Compound	Method	Remark	Reaction energy without zero-point or thermal corrections [eV]	Gibbs free energy of reaction at 200 °C and 1 bar partial pressure of each gas [eV]	Gibbs free energy of reaction at 300 °C and 1 bar partial pressure of each gas [eV]	Gibbs free energy of reaction at 400 °C and 1 bar partial pressure of each gas [eV]
Ru(s) growth from the gas-phase reactants RuO4 + 4 SiH4 with 4 SiH3OH as the gaseous by-product	RPBE//rev-vdW-DF2	this method missed its lab check, putting depositions too far uphill	-7.99	-7.33	-7.29	-7.26
reaction Mo(CH2CHCH2)Cp(CO)2(g) + 8 NH3(g) → Mo(s) + 8 HCN(g) + 2 CO(g) + 13 H2(g)	optB88-vdW//rev-vdW-DF2	this method missed its lab check, putting depositions too far uphill	17.82	5.66	3.77	1.85
reaction Rh(CH2CHCH2)(CO)2(g) + 1/2 H2(g) → Rh(s) + CH3CHCH2(g) + 2 CO(g)	optB88-vdW//rev-vdW-DF2	this method missed its lab check, putting depositions too far uphill	0.62	-0.44	-0.66	-0.88
reaction IrCp(CO)2(g) + 25/4 O2(g) → Ir(s) + 5 CO2(g) + 2 CO(g) + 5/2 H2O(g)	RPBE//rev-vdW-DF2	this method missed its lab check, putting depositions too far uphill	-24.68	-25.94	-26.22	-26.50